First-principles data

* hexagonal AuSn (0001) on rhombohedral InGaZnO₄ (112̄0): r²SCAN+rVV10 shortest distance across the interface 2.13 Å
* fcc Pd (110) on cubic ScAuSn (110): r²SCAN+rVV10 shortest distance across the interface 2.50 Å, interface dipole potential 0.66 eV